{"compound": "LiMnScS3", "space_group": "P6322, No. 182", "method": "a study of an altermagnet's splitting in HSE06 (with r2SCAN+rVV10's k-mesh correction)", "mean altermagnetic splitting in HSE06 [eV]": 0.099}
{"compound": "KHgCd", "space_group": "Pnma, No. 62", "method": "r2SCAN", "volume [Å³/atom]": 31}
{"compound": "WCl4", "space_group": "C2, No. 5", "method": "r2SCAN+U+rVV10", "energy of formation [eV/atom]": -1.0, "experiment": "WCl4 (C2/m): formation enthalpy -443.1 kJ/mol (298 K)"}
{"compound": "Ga2HfBr6", "space_group": "P-31m, No. 162", "method": "GW (G0W0 from r2SCAN)", "calculated band gap [eV]": 3.9}